DFT results

Crystal & Case & Functional & Remark & Energy of the segregated solute minus that of the solute on a substitutional site in bulk RuAl [eV] \\
\hline
Si-for-Al substitution at the Σ5 (210)[001] symmetric tilt grain boundary in RuAl of CsCl type & one solute per 1.19 nm² of GB, occupying the Al site that is most compressed & r²SCAN & not checked against measurements & -0.39 \\